[HSE06 ΔSCF] (110) silicon with a nitrided SiO2 dielectric, mean line of the regular Si atoms inside the amorphous SiO2 in a stack (remark: one small model of the interface; the frozen core made Si's shifts 12% too large in test molecules; includes this model's interface dipole): silicon 2p binding energy minus its average over the interior of the Si layer = 3.90 eV